DFT results

Crystal; System; Theory; Remark; Formation energy relative to SiH4(g) and H2(g) [eV]
SiH3SiHSiH3 adsorbed on Si-terminated C54-TiSi2(111) precovered with 3.9 (Cp) per nm²; 1.82 nm² cell; RPBE//rev-vdW-DF2; "the same calculation in rev-vdW-DF2 missed its lab check on clean surfaces; the layer rearranges into a higher form than its reference, and a lower one may exist; the layer has a lower arrangement that the search missed"; 2.38